Calculated properties

crystal	space group	functional	result	experimental value
monoclinic ordered Ba0.2Sr0.8O	C2/m	hybrid DFT (HSE06)	calculated minimum direct energy gap 4.44 eV	-
chalcopyrite zinc germanium arsenide	I-42d	r2SCANh	calculated minimum direct energy gap 1.13 eV; calculated band-gap energy (incl. SOC) 1.05 eV; density 5.33 g/cc; decomposition energy (negative if stable) -63 meV per atom	band gap = 1.15 eV (chalcopyrite, 300 K), band gap = 1.15 eV, density = 5.26 g/cm³ (298 K, pycnometry)
orthorhombic CsBaAsSe4	Pnma	hybrid DFT (HSE06)	calculated minimum direct energy gap 1.89 eV	-
hexagonal HfTi2O3	P-6	r2SCAN+U	calculated minimum direct energy gap 0.94 eV	-
monoclinic CaAlTiN3	Cc	hybrid DFT (HSE06)	calculated minimum direct energy gap 3.92 eV; density 3.34 g/cc; decomposition energy (negative if stable) 40 meV per atom	-
cubic Ba2PtTe	Fm-3m	hybrid DFT (HSE06)	calculated minimum direct energy gap 1.55 eV	-
Sc2S3	C2/m	hybrid DFT (HSE06)	calculated minimum direct energy gap 1.78 eV	Sc2S3 (Fddd): band gap = 2.8 eV
rhombohedral scandium carbodiimide (Sc2(CN2)3)	R-3c	hybrid DFT (HSE06)	calculated minimum direct energy gap 4.69 eV	-
monoclinic W3Te4Se2	C2/c	hybrid DFT (HSE06)	calculated minimum direct energy gap 1.71 eV; density 8.60 g/cc; decomposition energy (negative if stable) 32 meV per atom	-
orthorhombic ordered KHgSbTe2.5S0.5	Pmn2_1	r2SCANh	calculated minimum direct energy gap 1.53 eV; density 5.23 g/cc; decomposition energy (negative if stable) 21 meV per atom	-
monoclinic ordered LaZr0.5Ti0.5O2N	P2_1	DFT (r2SCAN)	calculated minimum direct energy gap 1.66 eV	-
triclinic Li2MgSc4Ge2Si6O24	P-1	hybrid DFT (HSE06)	calculated minimum direct energy gap 6.33 eV	-